First-principles data

Ag3AlGa2Se6 (P31m, No. 157) by PET-OMat-S (machine-learned potential) (remark: doubtful: the cell and its end members may not have kept one structure) => energy of mixing from AgAlSe2 and AgGaSe2 in the P3m1 structure 0.943 meV/atom